Calculated properties

We ran r2SCAN+rVV10 on rescaled rev-vdW-DF2 geometries on subsurface H migration toward the (10-10) surface of Ru (14.4 H/nm² adlayer (10/cell), weakest-bound atom, 2.15–4.3 Å deep → subsurface ≤ 2.15 Å deep, most stable site of each range, rest on the surface) (remark: not checked against measurements) and found that its overall barrier (without zero-point energy) is 0.81 eV. We ran HSE06-D3(BJ)//r2SCAN+rVV10 with a ωB97M-V cluster correction on the reaction O-H* + Pd(acac)2 → O-Pd(acac)* + Hacac (first ligand exchange) on α-cristobalite SiO2(101) with 4.9 single silanols per nm² (1.63 nm² cell) (remark: r2SCAN+rVV10 missed its lab check on barriers; the path ends above the lowest product, and the step's own rise may be far lower) and found that its overall barrier (largest rise from any state to a later one, desorption included) is 2.59 eV.